First-principles data

compound  symmetry  case  theory  remark  energy of H2S's fragments side by side in r2SCAN [eV]
NiLiGe (0001)  P63/mmc  -  r2SCAN meta-GGA  on (0001), S next to Li, H to Ni  -0.59
Mg5Pd2Pt4Hg  P4/mmm  (001) surface  r2SCAN meta-GGA  on (001), S next to Hg, H to Pd  -0.72
spinel Ti2LiO4 (100)  -  -  r2SCAN meta-GGA  on (100), S next to Li and Ti, H to O  -1.11
La3Ni8P8  P4/mmm  (001) surface  r2SCAN meta-GGA  on (001), next to P  -0.76
ZnPd2Mn (112)  I4/mmm  -  r2SCAN meta-GGA  on (112), next to Mn and Pd  -1.57
Mg5RhPd5Pb  I-4m2  (116) surface  r2SCAN meta-GGA  on (116), S next to Mg and Rh, H to Pd and Rh  -2.07
NiCo3 (0001)  P63/mmc  -  r2SCAN meta-GGA  on (0001), next to Co and Ni  -2.18
TlPt4Pd2Mg5 (001)  P4/mmm  -  r2SCAN meta-GGA  on (001), S next to Tl, H to Pd  -0.51